DFT results

Compound	Space group	Theory	Remark	Energy of formation [eV per atom]
GaIn2Se3	C2/m, no. 12	r2SCAN+rVV10	-	-0.63
MoVS2Se2	P-6m2, no. 187	rVV10	-	-0.78
B5N4P	Imm2	optB86b-vdW	doubtful: it includes the strain energy of another functional's geometry	-0.86
Sn6SiO8	F-43m, no. 216	DFT (r2SCAN)	-	-1.70